DFT results

Calculations on an unsupported 0.85-nm-thick nanosheet with (001) faces, made of titanium disilicide in Fddd, #70 (a < b < c, 4 atomic layers thick) with r2SCAN meta-GGA yield a relaxed d_1,2 (top layer = 1) of 2.113 Å, a relaxed d_2,3 (top layer = 1) of 2.161 Å and a relaxed d_3,4 (top layer = 1) of 2.113 Å.

Calculations on an unsupported 0.67-nm-thick nanosheet with (111) faces, made of iridium in Fm3̄m, #225 (3 atomic planes, ordered array of 7.8 H adatoms per nm² on the upper surface) with r2SCAN meta-GGA yield a relaxed d_1,2 (top layer = 1) of 2.179 Å and a relaxed d_2,3 (top layer = 1) of 2.174 Å.